1. the aqueous cleavage of the Ti-O bond of Ti(OH)3-OTi(OH)3 (a cluster model of TiO2) by H2SO4, 3 further explicit waters, etchant at 1 mol/L, its parts already together, a path on which the metal first binds the new group: ωB97M-V/C-PCM//B3LYP-D4 (remark: this method missed its lab check; includes the metal's uptake of water; the metal may hold too few waters; forms with a further bridge, which can be much lower, were left out) Gibbs free energy of the reactant complex relative to the separated reactants at 25 °C -42.2 kJ mol⁻¹, free energy of intermediate 1 (bond not yet cleaved, new ligand other than water bound to the metal) at 25 °C with respect to the separated reactants -70.4 kJ mol⁻¹, Gibbs free energy of the second transition state (H transfer) relative to the separated reactants at 25 °C -40.2 kJ mol⁻¹, Gibbs free energy of the second intermediate (bond intact, new non-water ligand on the metal) relative to the separated reactants at 25 °C -55.0 kJ mol⁻¹, G(TS3, Ti-O breaking) − ΣG(isolated reactants) at 25 °C -30.7 kJ mol⁻¹, relative free energy of the product complex (PC) at 25 °C, with the sum of the isolated reactants set to zero -31.4 kJ mol⁻¹
2. reaction SiH(SiH₃)F-SiH₃ + NH₂O⁻ (Si-Si cleavage, aqueous, Si cluster model), 3 further explicit waters, etchant at 1 mol/L, associative path: DLPNO-CCSD(T)/CBS//B3LYP-D4 plus ωB97M-V/SMD solvation (remark: this method missed its lab check) Gibbs free energy of the reactant complex relative to the separated reactants at 25 °C 28.7 kJ mol⁻¹, relative free energy ΔG of the adduct IM1 at 25 °C (separated reactants taken as zero) -33.5 kJ mol⁻¹, free energy of intermediate 2, with the bond cleaved and a new group on the centre, relative to the isolated reactants at 25 °C 13.5 kJ mol⁻¹, G_rel of the 3rd TS (Si-O bond-forming step, T = 25 °C, zero at separated reactants) 21.0 kJ mol⁻¹, Gibbs free energy of intermediate 3 (bond cleaved, new group on the central atom) relative to the separated reactants at 25 °C 27.1 kJ mol⁻¹, relative free energy of the product complex (PC) at 25 °C, with the sum of the isolated reactants set to zero -131.1 kJ mol⁻¹
3. aqueous oxidation of the Si-C bond in Si(OH)F₂-CH₂SiH₃, a cluster model of SiC or SiCO, by H₂O₂, 3 further explicit waters, etchant at 1 mol/L, multistep oxidation: PBE0-D3(BJ)/SMD//B3LYP-D4 (remark: this method missed its lab check) Gibbs free energy of the reactant complex relative to the separated reactants at 25 °C 17.9 kJ mol⁻¹, Gibbs free energy of the intermediate (adduct) relative to the separated reactants at 25 °C 58.9 kJ mol⁻¹, Gibbs energy of TS II relative to the separated reactants, C–O bond formation, Si–C bond cleavage, O–O bond cleavage and H transfer, 25 °C 118.8 kJ mol⁻¹, relative free energy of the product complex (PC) at 25 °C, with the sum of the isolated reactants set to zero -296.2 kJ mol⁻¹
4. the aqueous oxidation of the Al-P bond of Al(OH)2(H2O)-PH2 (a cluster model of AlP) by Br2, 3 further explicit waters, etchant at 1 mol/L, multistep oxidation: r2SCAN-D4/SMD//B3LYP-D4 (remark: this method missed its lab check; includes the metal's uptake of water; the metal may hold too few waters) Gibbs free energy of the reactant complex relative to the separated reactants at 25 °C -3.5 kJ mol⁻¹, Gibbs energy of the intermediate relative to the separated reactants (with the bond whole and no new group other than water on the metal after the oxidant has split, 25 °C) -201.5 kJ/mol, relative free energy of the product complex (PC) at 25 °C, with the sum of the isolated reactants set to zero -348.0 kJ mol⁻¹
5. the aqueous cleavage of the Sc-N bond of ScF2(H2O)-NHSc(OH)2(H2O) (a cluster model of ScN) by HF2⁻, 3 further explicit waters, etchant at 1 mol/L, a path on which the metal first binds the new group: LC-ωPBE-D3(BJ)/SMD//B3LYP-D4 (remark: this method missed its lab check; includes the metal's uptake of water; the metal may hold too few waters; forms with a further bridge, which can be much lower, were left out) Gibbs free energy of the reactant complex relative to the separated reactants at 25 °C -77.2 kJ mol⁻¹, Gibbs free energy change at 25 °C from the separated reactants to transition state 1 (Sc-F bond-forming step) -52.5 kJ mol⁻¹, free energy of intermediate 1 (bond not yet cleaved, new ligand other than water bound to the metal) at 25 °C with respect to the separated reactants -108.8 kJ mol⁻¹, Gibbs free energy of TS2 (Sc–F bond formation) relative to the separated reactants at 25 °C -78.4 kJ mol⁻¹, Gibbs free energy of the second intermediate (bond intact, new non-water ligand on the metal) relative to the separated reactants at 25 °C -123.2 kJ mol⁻¹, ΔG‡ for Sc-N cleavage with H transfer via TS3 measured from the separated reactants at 25 °C -79.5 kJ mol⁻¹
6. H₂O₂/HF oxidation of the Ge-H bond in the SiGe cluster model GeH(SiH₃)₂-H, in water, 3 further explicit waters, etchant at 1 mol/L, its parts already together, one-step oxidation: ωB97M-V/C-PCM//B3LYP-D4 (remark: this method missed its lab check) Gibbs free energy of the reactant complex relative to the separated reactants at 25 °C 37.0 kJ mol⁻¹, relative free energy of the product complex (PC) at 25 °C, with the sum of the isolated reactants set to zero -334.0 kJ mol⁻¹
7. Si-H bond oxidation by H₂O₂ in aqueous solution (Si cluster model Si(SiH₃)₃-H), 6 further explicit waters, etchant at 1 mol/L, one-step oxidation: PBE0-D3(BJ)/SMD//B3LYP-D4 (remark: this method missed its lab check) Gibbs free energy of the reactant complex relative to the separated reactants at 25 °C 31.8 kJ mol⁻¹, free-energy barrier from the separated reactants for formation of the Si–O and H–O bonds with cleavage of the Si–H and O–O bonds at 25 °C 131.4 kJ mol⁻¹, relative free energy of the product complex (PC) at 25 °C, with the sum of the isolated reactants set to zero -371.1 kJ mol⁻¹
8. Si–O bond cleavage in Si(OH)₃-OSi(OH)₃ (a cluster model of SiO₂) by H₃PO₄ in aqueous solution, 3 further explicit waters, etchant at 1 mol/L, associative path: r2SCAN-D4/SMD//B3LYP-D4 (remark: this method missed its lab check) Gibbs free energy of the reactant complex relative to the separated reactants at 25 °C -9.5 kJ mol⁻¹
9. Y–O bond cleavage in Y(OH)₂(H₂O)-OY(OH)₂(H₂O) (a cluster model of Y₂O₃) by H₃PO₄ in aqueous solution, 3 further explicit waters, etchant at 1 mol/L, a path on which the metal first binds the new group: ωB97M-V/C-PCM//B3LYP-D4 (remark: this method missed its lab check; includes the metal's uptake of water; the metal may hold too few waters; forms with a further bridge, which can be much lower, were left out) Gibbs free energy of the reactant complex relative to the separated reactants at 25 °C -159.7 kJ mol⁻¹, Gibbs free energy change at 25 °C from the separated reactants to transition state 1 (Y-O bond-forming step) -165.4 kJ mol⁻¹, free energy of intermediate 1 (bond not yet cleaved, new ligand other than water bound to the metal) at 25 °C with respect to the separated reactants -222.4 kJ mol⁻¹, relative free energy of the product complex (PC) at 25 °C, with the sum of the isolated reactants set to zero -166.5 kJ mol⁻¹
10. the aqueous cleavage of the Sc-N bond of Sc(OH)2(H2O)-NHSc(OH)2(H2O) (a cluster model of ScN) by HF with H3O⁺, 3 further explicit waters, etchant at 1 mol/L, its parts already together, a path on which the metal first binds the new group: ωB97M-V/C-PCM//B3LYP-D4 (remark: this method missed its lab check; includes the metal's uptake of water; the metal may hold too few waters; forms with a further bridge, which can be much lower, were left out) Gibbs free energy of the reactant complex relative to the separated reactants at 25 °C -205.5 kJ mol⁻¹, Gibbs free energy change at 25 °C from the separated reactants to transition state 1 (Sc-F bond-forming step) -169.4 kJ mol⁻¹, free energy at 25 °C of the intermediate with the bond unbroken and a new non-aqua ligand on the metal centre, relative to the isolated reactants -241.5 kJ mol⁻¹, ΔG(TS2, Sc–N cleavage + H transfer) vs. separated reactants at 25 °C -183.7 kJ mol⁻¹, relative free energy of the product complex (PC) at 25 °C, with the sum of the isolated reactants set to zero -314.4 kJ mol⁻¹
11. the aqueous cleavage of the Si-O bond of Si(OH)F2-OSiH3 (a cluster model of SiO2) by HF, 2 further explicit waters, etchant at 1 mol/L, associative path: DLPNO-CCSD(T)/CBS//B3LYP-D4 plus ωB97M-V/SMD solvation (remark: this method missed its lab check) Gibbs free energy of the reactant complex relative to the separated reactants at 25 °C 22.5 kJ mol⁻¹, Gibbs free energy difference ΔG at 25 °C of transition state 1 (Si-F formation accompanied by H transfer) with respect to the sum of the isolated reactants 47.7 kJ mol⁻¹, relative free energy ΔG of the adduct IM1 at 25 °C (separated reactants taken as zero) 28.1 kJ mol⁻¹, ΔG(IM2) relative to isolated reactants (adduct, T = 25 °C) 33.1 kJ mol⁻¹, G(TS3, Si-O breaking) − ΣG(isolated reactants) at 25 °C 36.5 kJ mol⁻¹, relative free energy of the product complex (PC) at 25 °C, with the sum of the isolated reactants set to zero 33.6 kJ mol⁻¹
12. the aqueous cleavage of the Si-B bond of SiF3-BH3⁻ (a cluster model of boron-doped silicon) by HF2⁻, 3 further explicit waters, etchant at 1 mol/L, associative path: ωB97M-V/SMD//B3LYP-D4 (remark: this method missed its lab check; continuum solvation is poor at so high a charge) Gibbs free energy of the reactant complex relative to the separated reactants at 25 °C 36.4 kJ mol⁻¹, Gibbs free energy difference ΔG at 25 °C of transition state 1 (Si-F formation accompanied by H transfer) with respect to the sum of the isolated reactants 66.6 kJ mol⁻¹, relative free energy ΔG of the adduct IM1 at 25 °C (separated reactants taken as zero) 63.9 kJ mol⁻¹, Gibbs free energy of the second transition state (H transfer) relative to the separated reactants at 25 °C 106.7 kJ mol⁻¹, ΔG(IM2) relative to isolated reactants (adduct, T = 25 °C) 11.2 kJ mol⁻¹, G(TS3, Si-B breaking) − ΣG(isolated reactants) at 25 °C 40.0 kJ mol⁻¹
13. oxidation of the In–P bond in the InP cluster model In(OH)₂(H₂O)-PH₂ by H₂O₂ in aqueous solution, 1 further explicit water, etchant at 1 mol/L, multistep oxidation: LC-ωPBE-D3(BJ)/SMD//B3LYP-D4 (remark: this method missed its lab check; includes the metal's uptake of water; the metal may hold too few waters) Gibbs free energy of the reactant complex relative to the separated reactants at 25 °C 0.3 kJ mol⁻¹, Gibbs energy of the first transition state relative to the separated reactants (P-O forms, O-O breaks and H transfer, 25 °C) 141.9 kJ/mol, G_rel(INT1), separated-reactant reference, intact bond and no new group other than water on the metal after the oxidant splits, 25 °C -321.5 kJ mol⁻¹, Gibbs free energy of TS2 (In–O bond formation) relative to the separated reactants at 25 °C -314.4 kJ mol⁻¹, Gibbs energy of the second intermediate relative to the separated reactants (with the bond whole and a new group other than water on the metal after the oxidant has split, 25 °C) -321.9 kJ/mol, Gibbs energy of the third intermediate relative to the separated reactants (with the bond whole and a new group other than water on the metal after the oxidant has split, 25 °C) -302.6 kJ/mol
14. aqueous cleavage of the Si-Si bond of SiH(OSiH3)2-SiH3 (a cluster model of silicon's native oxide) by HF2⁻ with NH4⁺, 3 further explicit waters, etchant at 1 mol/L, its parts already together, associative path: ωB97M-V/C-PCM//B3LYP-D4 (remark: this method missed its lab check) Gibbs free energy of the reactant complex relative to the separated reactants at 25 °C 42.9 kJ mol⁻¹, free energy of activation from the separated reactants to the first transition state at 25 °C (Si–F bond formation with 2 hydrogen transfers) 58.2 kJ mol⁻¹, Gibbs free energy of the intermediate (adduct) relative to the separated reactants at 25 °C 40.5 kJ mol⁻¹, G(TS2) − G(separated reactants) for Si–Si breaking with 2 H transfers at 25 °C 81.0 kJ mol⁻¹, relative free energy of the product complex (PC) at 25 °C, with the sum of the isolated reactants set to zero -115.7 kJ mol⁻¹
15. Si–Ge bond oxidation in SiH₂(GeH₃)-GeH₃ (SiGe model cluster) by aqueous HO₂⁻, no further explicit waters, etchant at 1 mol/L, multistep oxidation: PBE0-D3(BJ)/SMD//B3LYP-D4 (remark: this method missed its lab check; with so few waters the separated reactants lie too high, so the etchant seems too reactive) Gibbs free energy of the reactant complex relative to the separated reactants at 25 °C 23.8 kJ mol⁻¹, Gibbs free energy of the intermediate (adduct) relative to the separated reactants at 25 °C -15.8 kJ mol⁻¹, G(TS2) − G(separated reactants) at 25 °C (TS2: Ge–O formation, Si–Ge and O–O cleavage) 5.1 kJ mol⁻¹, relative free energy of the product complex (PC) at 25 °C, with the sum of the isolated reactants set to zero -412.2 kJ mol⁻¹
16. Ge–Si bond cleavage in GeH₃-SiH₃ (a cluster model of SiGe) by HF together with H₃O⁺ in aqueous solution, 3 further explicit waters, etchant at 1 mol/L, its parts already together, direct path with no adduct: DLPNO-CCSD(T)/CBS//B3LYP-D4 plus ωB97M-V/SMD solvation (remark: this method missed its lab check) Gibbs free energy of the reactant complex relative to the separated reactants at 25 °C 34.3 kJ mol⁻¹, Gibbs energy at 25 °C of the activated complex (formation of Ge–F, rupture of Ge–Si, 3 hydrogen transfers) taking the separated reactants as zero 206.1 kJ mol⁻¹, relative free energy of the product complex (PC) at 25 °C, with the sum of the isolated reactants set to zero 5.1 kJ mol⁻¹
17. Si–Si bond cleavage in the silicon cluster model Si(SiH₃)(OH)₂-SiH₃ by HF with HCl in aqueous solution, 3 further explicit waters, etchant at 1 mol/L, its parts already together, associative path: ωB97M-V/C-PCM//B3LYP-D4 (remark: this method missed its lab check) Gibbs free energy of the reactant complex relative to the separated reactants at 25 °C 15.9 kJ mol⁻¹
18. H₃O⁺-mediated W–O bond hydrolysis in WO₂(OH)–OWO₂OH (WO₃ cluster model) in aqueous solution, 2 further explicit waters, etchant at 1 mol/L, hydrolysis: ωB97M-V/SMD//B3LYP-D4 (remark: this method missed its lab check; includes the metal's uptake of water; the metal may hold too few waters; forms with a further bridge, which can be much lower, were left out) Gibbs free energy of the reactant complex relative to the separated reactants at 25 °C -11.0 kJ mol⁻¹, relative free energy of the product complex (PC) at 25 °C, with the sum of the isolated reactants set to zero 15.9 kJ mol⁻¹
19. the aqueous cleavage of the Si-N bond of Si(CH3)(NH2)2-NHSiH3 (a cluster model of SiCN) by OH⁻ with N(CH3)4⁺, 3 further explicit waters, etchant at 1 mol/L, its parts already together, associative path: ωB97M-V/C-PCM//B3LYP-D4 (remark: this method missed its lab check) Gibbs free energy of the reactant complex relative to the separated reactants at 25 °C 29.2 kJ mol⁻¹, Gibbs free energy change at 25 °C from the separated reactants to transition state 1 (Si-O bond-forming step) 79.4 kJ mol⁻¹, Gibbs free energy of the intermediate (adduct) relative to the separated reactants at 25 °C 40.3 kJ mol⁻¹, ΔG(TS2, Si–N cleavage + H transfer) vs. separated reactants at 25 °C 79.5 kJ mol⁻¹, relative free energy of the product complex (PC) at 25 °C, with the sum of the isolated reactants set to zero -21.1 kJ mol⁻¹
20. Si–Ge bond cleavage in SiH₂(GeH₃)-GeH₃ (a cluster model of SiGe) by HF together with H₃O⁺ in aqueous solution, 3 further explicit waters, etchant at 1 mol/L, its parts already together, associative path: PBE0-D3(BJ)/SMD//B3LYP-D4 (remark: this method missed its lab check) Gibbs free energy of the reactant complex relative to the separated reactants at 25 °C 24.8 kJ mol⁻¹, relative free energy ΔG of the adduct IM1 at 25 °C (separated reactants taken as zero) 112.4 kJ mol⁻¹, free energy of intermediate 2, with the bond cleaved and a new group on the centre, relative to the isolated reactants at 25 °C 136.7 kJ mol⁻¹, relative free energy of the product complex (PC) at 25 °C, with the sum of the isolated reactants set to zero -17.5 kJ mol⁻¹
21. aqueous-phase oxidative attack of H₂O₂ on the Ge–Ge bond of a GeH₂(GeH₃)-GeH₃ cluster representing germanium, 4 further explicit waters, etchant at 1 mol/L, one-step oxidation: ωB97M-V/C-PCM//B3LYP-D4 (remark: this method missed its lab check) Gibbs free energy of the reactant complex relative to the separated reactants at 25 °C 47.5 kJ mol⁻¹, relative Gibbs energy of the TS referenced to separated reactants (2 Ge-O bonds formed, Ge-Ge bond broken, O-O bond broken, 25 °C) 168.3 kJ mol⁻¹, relative free energy of the product complex (PC) at 25 °C, with the sum of the isolated reactants set to zero -315.2 kJ mol⁻¹
22. wet-etch step in which aqueous H₂O₂ breaks the Al-O bond of the Al₂O₃ cluster model AlCl₂(H₂O)-OAl(OH)₂(H₂O) while keeping its own O-O bond, 3 further explicit waters, etchant at 1 mol/L, a path on which the metal first binds the new group: LC-ωPBE-D3(BJ)/SMD//B3LYP-D4 (remark: this method missed its lab check; includes the metal's uptake of water; the metal may hold too few waters; forms with a further bridge, which can be much lower, were left out) Gibbs free energy of the reactant complex relative to the separated reactants at 25 °C -26.5 kJ mol⁻¹, Gibbs free energy difference ΔG at 25 °C of transition state 1 (Al-O formation accompanied by H transfer) with respect to the sum of the isolated reactants 16.7 kJ mol⁻¹, free energy at 25 °C of the intermediate with the bond unbroken and a new non-aqua ligand on the metal centre, relative to the isolated reactants -19.2 kJ mol⁻¹, Gibbs energy of the Al–O cleavage transition state (TS2) at 25 °C measured from the reactants at infinite separation 30.7 kJ mol⁻¹, relative free energy of the product complex (PC) at 25 °C, with the sum of the isolated reactants set to zero 2.9 kJ mol⁻¹
23. aqueous H₂O₂ etch step on an oxidized Sn nitride surface (cluster SnF₃-NHSn(OH)₃, Sn-N bond broken, O-O bond kept), 3 further explicit waters, etchant at 1 mol/L, a path on which the metal first binds the new group: ωB97M-V/SMD//B3LYP-D4 (remark: this method missed its lab check; includes the metal's uptake of water; the metal may hold too few waters; forms with a further bridge, which can be much lower, were left out) Gibbs free energy of the reactant complex relative to the separated reactants at 25 °C -161.1 kJ mol⁻¹, Gibbs free energy change at 25 °C from the separated reactants to transition state 1 (Sn-O bond-forming step) -122.7 kJ mol⁻¹, free energy of intermediate 1 (bond not yet cleaved, new ligand other than water bound to the metal) at 25 °C with respect to the separated reactants -163.6 kJ mol⁻¹, Gibbs free energy of the second transition state (H transfer) relative to the separated reactants at 25 °C -145.3 kJ mol⁻¹, Gibbs free energy of the second intermediate (bond intact, new non-water ligand on the metal) relative to the separated reactants at 25 °C -162.2 kJ mol⁻¹, G(TS3, Sn-N breaking) − ΣG(isolated reactants) at 25 °C -81.8 kJ mol⁻¹
24. Hf–O bond cleavage in HfF₃-OHf(OH)₃ (a cluster model of HfO₂) by HF together with H₃O⁺ in aqueous solution, 3 further explicit waters, etchant at 1 mol/L, its parts already together, a path on which the metal first binds the new group: ωB97M-V/C-PCM//B3LYP-D4 (remark: this method missed its lab check; a structure keeps a stray imaginary mode; includes the metal's uptake of water; the metal may hold too few waters; forms with a further bridge, which can be much lower, were left out) Gibbs free energy of the reactant complex relative to the separated reactants at 25 °C -197.6 kJ mol⁻¹
25. In–As bond cleavage in In(OH)₂(H₂O)-AsH₂ (InAs cluster model) by acetic acid in aqueous solution, 3 further explicit waters, etchant at 1 mol/L, a path on which the metal first binds the new group: ωB97M-V/SMD//B3LYP-D4 (remark: this method missed its lab check; includes the metal's uptake of water; the metal may hold too few waters) Gibbs free energy of the reactant complex relative to the separated reactants at 25 °C -23.0 kJ mol⁻¹, Gibbs free energy change at 25 °C from the separated reactants to transition state 1 (In-O bond-forming step) -11.8 kJ mol⁻¹, G(TS3, In-As breaking) − ΣG(isolated reactants) at 25 °C 10.1 kJ mol⁻¹
26. hydrolysis of Si-O in the Si(OH)₂-O linkage of the Si(OH)₂O(SiH₂O) ring (cluster model of strained SiO₂) by water with NH₃ assisting, in aqueous solution, 3 further explicit waters, etchant at 1 mol/L, associative path: LC-ωPBE-D3(BJ)/SMD//B3LYP-D4 (remark: this method missed its lab check) Gibbs free energy of the reactant complex relative to the separated reactants at 25 °C 5.2 kJ mol⁻¹, Gibbs free energy difference ΔG at 25 °C of transition state 1 (Si-O formation accompanied by H transfer) with respect to the sum of the isolated reactants 26.2 kJ mol⁻¹, Gibbs free energy of the intermediate (adduct) relative to the separated reactants at 25 °C -28.0 kJ mol⁻¹, Gibbs energy of the Si–O cleavage transition state (TS2) at 25 °C measured from the reactants at infinite separation -20.1 kJ mol⁻¹, relative free energy of the product complex (PC) at 25 °C, with the sum of the isolated reactants set to zero -80.9 kJ mol⁻¹
27. aqueous cleavage of the Si-C bond of SiF₃-C₂H₅ (a cluster model of a low-k film, as made or after a plasma) by water, 3 further explicit waters, in pure water, associative path: ωB97M-V/SMD//B3LYP-D4 (remark: this method missed its lab check) Gibbs free energy of the reactant complex relative to the separated reactants at 25 °C 23.4 kJ mol⁻¹, Gibbs free energy of the intermediate (adduct) relative to the separated reactants at 25 °C 33.5 kJ mol⁻¹, second transition-state free energy at 25 °C for silicon–carbon bond cleavage with 2 hydrogen transfers, referenced to infinitely separated reactants 148.3 kJ mol⁻¹, relative free energy of the product complex (PC) at 25 °C, with the sum of the isolated reactants set to zero -66.5 kJ mol⁻¹
28. oxidation of the Si-Si bond in the silicon cluster model SiH(OH)₂-SiH₃ by aqueous H₂O₂/HF, 3 further explicit waters, etchant at 1 mol/L, its parts already together, multistep oxidation: LC-ωPBE-D3(BJ)/SMD//B3LYP-D4 (remark: this method missed its lab check) Gibbs free energy of the reactant complex relative to the separated reactants at 25 °C 16.3 kJ mol⁻¹, Gibbs free energy of the intermediate (adduct) relative to the separated reactants at 25 °C 65.3 kJ mol⁻¹, relative Gibbs energy of TS2 at 25 °C (forming Si–O, breaking Si–Si and O–O, 2 H transfers, separated reactants = 0) 107.9 kJ mol⁻¹, relative free energy of the product complex (PC) at 25 °C, with the sum of the isolated reactants set to zero -529.7 kJ mol⁻¹
29. the aqueous cleavage of the Si-O bond of Si(OH)3-OB(OH)3⁻ (a cluster model of borosilicate glass) by H2F3⁻, 3 further explicit waters, etchant at 1 mol/L, associative path: ωB97M-V/C-PCM//B3LYP-D4 (remark: this method missed its lab check; continuum solvation is poor at so high a charge) Gibbs free energy of the reactant complex relative to the separated reactants at 25 °C -4.4 kJ mol⁻¹, Gibbs free energy change at 25 °C from the separated reactants to transition state 1 (Si-F bond-forming step) 41.3 kJ mol⁻¹, relative free energy ΔG of the adduct IM1 at 25 °C (separated reactants taken as zero) 34.8 kJ mol⁻¹, Gibbs free energy of the second transition state (H transfer) relative to the separated reactants at 25 °C 36.6 kJ mol⁻¹, ΔG(IM2) relative to isolated reactants (adduct, T = 25 °C) 13.9 kJ mol⁻¹, G(TS3, Si-O breaking) − ΣG(isolated reactants) at 25 °C 16.0 kJ mol⁻¹
30. the aqueous cleavage of the Si-N bond of Si(NH2)(OH)2-NH2 (a cluster model of silicon nitride) by H3PO4 with H3O⁺, 3 further explicit waters, etchant at 1 mol/L, its parts already together, associative path: ωB97M-V/C-PCM//B3LYP-D4 (remark: this method missed its lab check) Gibbs free energy of the reactant complex relative to the separated reactants at 25 °C -14.1 kJ mol⁻¹, Gibbs free energy change at 25 °C from the separated reactants to transition state 1 (Si-O bond-forming step) -12.7 kJ mol⁻¹, Gibbs free energy of the intermediate (adduct) relative to the separated reactants at 25 °C -85.2 kJ mol⁻¹, ΔG(TS2, Si–N cleavage + H transfer) vs. separated reactants at 25 °C -56.0 kJ mol⁻¹, relative free energy of the product complex (PC) at 25 °C, with the sum of the isolated reactants set to zero -137.1 kJ mol⁻¹
31. the aqueous cleavage of the Ga-N bond of GaF2(H2O)-NHGa(OH)2(H2O) (a cluster model of GaN) by F⁻, 3 further explicit waters, etchant at 1 mol/L, a path on which the metal first binds the new group: PBE0-D3(BJ)/SMD//B3LYP-D4 (remark: this method missed its lab check; includes the metal's uptake of water; the metal may hold too few waters; forms with a further bridge, which can be much lower, were left out) Gibbs free energy of the reactant complex relative to the separated reactants at 25 °C 1.0 kJ mol⁻¹, Gibbs free energy change at 25 °C from the separated reactants to transition state 1 (Ga-F bond-forming step) 3.9 kJ mol⁻¹, free energy at 25 °C of the intermediate with the bond unbroken and a new non-aqua ligand on the metal centre, relative to the isolated reactants -5.2 kJ mol⁻¹, Gibbs energy of the Ga–N cleavage transition state (TS2) at 25 °C measured from the reactants at infinite separation 43.8 kJ mol⁻¹, relative free energy of the product complex (PC) at 25 °C, with the sum of the isolated reactants set to zero -29.6 kJ mol⁻¹
32. the aqueous cleavage of the Si-O bond of Si(OH)3-OSiH3 (a cluster model of SiO2) by H3PO4 with H3O⁺, 3 further explicit waters, etchant at 1 mol/L, its parts already together, associative path: PBE0-D3(BJ)/SMD//B3LYP-D4 (remark: this method missed its lab check) Gibbs free energy of the reactant complex relative to the separated reactants at 25 °C 13.2 kJ mol⁻¹, free energy of activation from the separated reactants to the first transition state at 25 °C (Si–O bond formation with 2 hydrogen transfers) 69.6 kJ mol⁻¹, relative free energy ΔG of the adduct IM1 at 25 °C (separated reactants taken as zero) 55.0 kJ mol⁻¹, Gibbs free energy of the second transition state (H transfer) relative to the separated reactants at 25 °C 75.3 kJ mol⁻¹, ΔG(IM2) relative to isolated reactants (adduct, T = 25 °C) 67.9 kJ mol⁻¹, ΔG‡ for Si-O cleavage with H transfer via TS3 measured from the separated reactants at 25 °C 72.0 kJ mol⁻¹